Calculated properties

With PBEsol, we obtain for oxygen vacancies in magnesium oxide (charge state +2) (remark: a lower structure may have been missed; this charge state may not be the stable one) a distance from the vacant site to Mg (the 6 nearest Mg) of 2.27 Å.